DFT results

Formula & Symmetry & Case & Theory & Result & observed \\
\hline
TcN & P4$_2$/mmc, #131 & - & GGA-PBE & net magnetic moment 0.0 μB per atom & - \\
VZnLiF$_7$ & P$\bar{1}$, #2 & - & r2SCAN+U & density 3.82 g/cm³; energy above competing phases 32 meV/atom & - \\
skutterudite RhAs$_3$ & - & - & r²SCAN & density 7.09 g/cm³; energy above competing phases -68 meV/atom; cohesive energy 4.01 eV/atom & density = 7.21 g/cm³ (skutterudite, 298 K, X-ray density) \\
AuCN & P6mm, #183 & - & r2SCANh & calculated band gap 2.1 eV & - \\
Ni$_5$YGeSi$_2$ & Cmcm, #63 & - & r²SCAN & density 6.88 g/cm³; energy above competing phases 23 meV/atom; cohesive energy 5.14 eV/atom; states at Fermi level 0.46 per eV per atom & - \\
MnSrO$_2$ & I$\bar{4}$2d, #122 & - & r2SCAN+U & largest atomic moment 4.00 μB; magnetisation 0.00 T; lead of parallel spins over the best other order -60.2 meV per magnetic atom & - \\
HfCrRbF$_7$ & Amm2, #38 & - & r2SCAN+U & largest atomic moment 3.18 μB; magnetisation 0.00 T; lead of parallel spins over the best other order -1 meV per magnetic atom & - \\
K$_2$CdN$_{12}$ & I$\bar{4}$, #82 & - & r²SCAN & electronic permittivity by r2SCAN 2.48 & - \\
LuLiO$_2$ & Pnma, #62 & temperature: 300 & self-consistent phonons (a learned potential corrected by PBEsol, on DFT's structure as the potential relaxed it when warm) & lowest static frequency in the superlattice at 300 K by SCPH in a potential corrected to PBEsol 35 cm⁻¹; static frequency of the softest mode that doubles the cell at 300 K by SCPH in a potential corrected to PBEsol 35 cm⁻¹; static frequency of the lowest optical mode at Γ at 300 K by SCPH in a potential corrected to PBEsol 51 cm⁻¹; anharmonicity σ at 300 K by SCPH in a potential corrected to PBEsol 0.25; volume at 300 K by SCPH in a potential corrected to PBEsol 11.69 Å³ per atom; vibrational free energy at 300 K by SCPH in a potential corrected to PBEsol 34.4 meV per atom & - \\
Li$_2$PtO$_6$H$_6$ & P$\bar{3}$1m, #162 & - & r2SCAN+rVV10 & formation energy -1.2 eV per atom & - \\
OsGaSr$_2$O$_6$ & C2, #5 & - & r2SCAN+rVV10 & density 7.41 g/cm³; energy above competing phases 7 meV/atom; cohesive energy 5.61 eV/atom & - \\
Bi$_2$Ba$_5$O$_6$I$_4$ & C2/m, #12 & - & r2SCAN+rVV10 & net magnetic moment 0.0 μB per atom & - \\